Ta_i in monoclinic As2Se3 was studied in r2SCAN+rVV10, where its closest tantalum–selenium distance, charge state +4 equals 2.43 Å, its closest tantalum–selenium distance, charge state +1 equals 2.42 Å, its closest tantalum–selenium distance, charge state -1 equals 2.47 Å and its closest tantalum–selenium distance, charge state -2 equals 2.49 Å.
Within hybrid DFT (HSE06), interstitial Ta in γ-InSe (R3m) is found to have a closest tantalum–selenium distance, charge state +3 of 2.67 Å, a closest tantalum–selenium distance, charge state +2 of 2.69 Å and a closest tantalum–selenium distance, charge state -1 of 2.54 Å.
Ta_Ge in cristobalite-like GeSe2 (No. 122) was studied in hybrid DFT (HSE06), where its closest tantalum–selenium distance, charge state -2 equals 2.45 Å and its off-center distance of the Ta dopant, charge state -2 equals 0.41 Å.